When the (110) surface of V2WRe (Fm-3m) is calculated with r2SCAN, the work function is 4.79 eV.
We ran r2SCAN on magnesium zirconate (P2₁/c) and found that its bulk modulus is 153 GPa.
When CaNb₂O₄ (Pbcn) is calculated with the study of doping limits (r2SCAN, against HSE06's band edges), the n-type doping limit below the conduction-band bottom is 0.66 eV.
When interstitial sulfur in orthorhombic Gd₂TiO₅ is calculated with r2SCAN, the binding energy of one added S atom is -2.04 eV, the volume that one added S atom takes up is 5.2 Å³ and the change of the cell's net moment with one S atom added is 0.00 μB.
When Zr₃N₂ (R3̄c) is calculated with r2SCAN, the bulk modulus is 206 GPa.
We ran r2SCAN on the (012) face of Zr₁₅ReO₃₂ (P1) and found that its surface energy is 1.23 J/m².
When the (201) face of NiBeP (Pnma) (slab: large) is calculated with r2SCAN, the adsorption energy of C by r2SCAN is 4.02 eV, the adsorption energy of O by r2SCAN is -0.40 eV and the adsorption energy of C less that of O by r2SCAN is 4.417 eV.
We ran r2SCANh on YSc₇Al₂₄N₃₂ (Cmm2) and found that its volume is 11.4 Å³ per atom.
When CrSi₈As₇S₈ (P1) is calculated with HSE06, the calculated band gap is 1.06 eV.
When the (011) face of La₃Pd₄Zn₄ (Immm) is calculated with r2SCAN, the surface energy is 1.00 J/m².
We ran r2SCAN on Ti₃RuO₈ (Immm) and found that its calculated band gap is 0.00 eV.
When Ti₃PdZn₂ (P4mm) is calculated with PBEsol, the shear modulus is 55 GPa and the Young's modulus is 146 GPa.